DFT results

We ran LAK on r²SCAN geometries on a Ga atom (neighbours O at 1.83, 1.91, 1.92 and 1.99 Å; H at 1.76 Å; nearest metal Ga at 2.93 Å; 1.76 Å from the defect) at an O vacancy holding one H (charge -1; as H on metal; the missing O was bonded to 1 In, 2 Ga and 1 Zn; nearest metals Zn at 1.6 Å, Ga at 2.0 Å, Ga at 2.1 Å, In at 2.5 Å and Ga at 2.9 Å) in amorphous InGaZnO_x (In/Ga/Zn molar ratio 2/3/1) (remark: such values missed their lab check; a learned potential made the glass; it may ionize in a larger cell; metals trap two of the electrons, and in HSE06 such forms are almost never as stable as charge +1) and found that its nuclear quadrupole coupling constant C_Q of ⁷¹Ga is -17.4 MHz and its quadrupole asymmetry parameter η is 0.72.
When the 9 non-hydroxyl O atoms (those within 4 Å of the defect) at interstitial H (charge -1; as a hydroxyl; nearest metals In at 2.4 Å, Zn at 2.5 Å, In at 2.7 Å, In at 2.9 Å and In at 2.9 Å) in amorphous In-Zn oxide (In:Zn = 5:1) is calculated with DFT (r2SCAN) (remark: not checked against measurements; a learned potential made the glass; it may ionize in a larger cell; metals trap two of the electrons, and in HSE06 such forms are almost never as stable as charge +1; without the cell's charged background, about 0.2 eV higher per unit of positive charge), the mean O 1s binding energy shift in the initial-state approximation, relative to the same atoms without the defect is -0.07 eV.
We ran ωB97X-D3(BJ) on the gas-phase protolysis AlH2(C2H5) + H2 → AlH3 + C2H6 and found that its Al–H internuclear separation for the new bond in the first-listed product is 1.59 Å, its first-product Mayer bond order for the newly created Al–H bond is 0.95, its Hirshfeld charge q(Al) in the first product is 0.49 e, its H-C bond length in the second product (bond formed by the reaction) is 1.10 Å and its H–C Mayer bond order in the second product (new bond) is 0.98.
We ran RPBE ΔSCF on r²SCAN+rVV10 geometries on a Cl atom (bonded to 3 Ti of the surface; one of 2 alike) of reacted HfCl4 (split into Cl2Hf (on Ti) and 2 × Cl (on Ti)) on adsorbate-free Ti (0001) facet (surface coverage 0.84 nm⁻²) (remark: its lab check passed, but had no case like this; other products may be lower) and found that its E_B(Cl 2p3/2) (E_F = 0, calibrated to one experimental line) is 199.60 eV.
When C at a vacancy of Au near Au on Al's site in AuAl [P21/m, monoclinic] (replacing one 2e Al atom whose nearest neighbor is Au at 2.59 Å, cell with β = 92°) is calculated with DFT-PBEsol (remark: not checked against measurements; may depend on the cell's size), the formation energy relative to that of interstitial C next to a vacancy of Al, vacancy on the 2e Al site whose nearest neighbor is Au at 2.59 Å is -0.74 eV.
When the reaction N-AlMe(OiPr)* + NH2 → N-Al(NH2)(OiPr)* + Me (ligand's substitution by a radical; following N-H* + AlMe2(OiPr) → N-AlMe(OiPr)* + CH4; the grafted Al is bonded to one N and one NH2 of the surface) on AlN(10-10), with one NH2 on each top Al and one H on each top N (0.93 nm² cell) is calculated with transition-state theory on rev-vdW-DF2//r²SCAN+rVV10 (remark: not checked against measurements), the lg(r/s⁻¹) per free surface site, gas → TS, 1 Torr, 100 °C is -8.0, the lg(r/s⁻¹) per free surface site, gas → TS, 1 Torr, 200 °C is -5.8, the lg(r/s⁻¹) per free surface site, gas → TS, 1 Torr, 300 °C is -4.3, the lg(r/s⁻¹) per free surface site, gas → TS, 1 Torr, 400 °C is -3.2, the log10 of the rate coefficient in s⁻¹ for crossing the barrier out of the adsorbed state at 100 °C is -2.8 and the log10 of the rate coefficient in s⁻¹ for crossing the barrier out of the adsorbed state at 200 °C is 0.4.
We ran hybrid DFT (HSE06) on O interstitial near the amorphous ZrO2/amorphous Al2O3 interface (a-Al2O3, 0.2 Å from interface 2, neighbours 1 Al + 1 O + 2 Zr at q = 0, 1 Al + 2 Zr at q = -2) (remark: one site in one model; this method missed its lab check) and found that its isotropic O-17 hyperfine coupling constant of the atom with the largest spin density, charge state -1 is -76.7 MHz.
When Fe_i in zinc-blende cadmium sulphide is calculated with r²SCAN with HSE06 band edges (remark: a lower state may be missing; such peaks were too low in GaN), the peak emission energy E_em for hole capture at charge +1 (if radiative) is 0.65 eV.
We ran LAK on r²SCAN geometries on an O atom (bonded to 3 In and 1 Ga; 3.52 Å from the defect) at an O vacancy holding one H (charge +1; as H on metal; the missing O was bonded to 3 In and 1 Ga; nearest metals Ga at 1.9 Å, In at 2.3 Å, In at 2.6 Å, In at 2.7 Å and Ga at 3.6 Å) in amorphous indium gallium oxide with an atomic In:Ga ratio of 1:1 (remark: such values missed their lab check; a learned potential made the glass) and found that its C_Q(¹⁷O) is -1.96 MHz.
When an O atom (bonded to 2 Ga and 1 Zn; 2.73 Å from the defect) at interstitial H (charge -1; as a hydroxyl; nearest metals Ga at 2.3 Å, Zn at 2.6 Å, Ga at 2.6 Å, In at 2.8 Å and Zn at 2.9 Å) in amorphous InGaZnO_x (In/Ga/Zn molar ratio 1/4/1) is calculated with HSE06 on r²SCAN geometries (remark: such values missed their lab check; a learned potential made the glass; metals trap two of the electrons, and in HSE06 such forms are almost never as stable as charge +1; includes a lasting rearrangement of the glass), the C_Q(¹⁷O) is 5.81 MHz.
When the reaction Mo((CH3)3CN)2(N(CH3)2)2* + O* → Mo((CH3)3CN)2(CH3NCH2)(N(CH3)2)* + OH* on Mo(321) precovered with 7.8 O per nm² (1.67 nm² cell) is calculated with r²SCAN+rVV10//rev-vdW-DF2 (remark: the same calculation in rev-vdW-DF2 missed its lab check on clean surfaces' barriers; the layer rearranges into a higher form than its reference, and a lower one may exist; it may split as it lands), the E_act vs. separately adsorbed reactants is 2.01 eV.
When a layer of atomic F on the Si-terminated hexagonal MoSi2(10-11) surface (9.8 F atoms/nm²) is calculated with r²SCAN+rVV10 on rescaled rev-vdW-DF2 geometries (remark: the same calculation in rev-vdW-DF2 missed its lab check on pure metals; metastable, as a structure with a displaced host atom lies lower), the average adsorption energy per F atom relative to HF(g) − ½ H2(g), negative if exothermic is -1.35 eV.